- In5GaAs2Sb4 [Cm, No. 8]: PET-OMat-S (machine-learned potential) bulk modulus 41 GPa
- HgZnSeTe [C2, No. 5], P1 order with 50% unlike pairs: MACE-MPA-0+D3(BJ) (machine-learned potential) bulk modulus 48 GPa